| Compound | Symmetry | System | Functional | Remark | ⁹¹Zr isotropic hyperfine coupling constant [MHz] |
|---|---|---|---|---|---|
| monoclinic ZrO2 | P21/c | F on O's site next to Y on Zr's site, charge -1, spin 1/2, on the O site with 3 Zr at a mean 2.09 Å, about C1 symmetry, nucleus: Zr with 7 O at 2.05 to 2.30 Å, 3.31 Å from the atom with the most spin | DD-PBE0 on HSE06 geometries | hardly checked against measurements for such a metal; much of the isotropic part may be the PAW potential's error; the isotropic part is numerically unsure by about 3 MHz; the orbital term is left out, and may be large; the isotropic part lacks core polarization | 13.4 |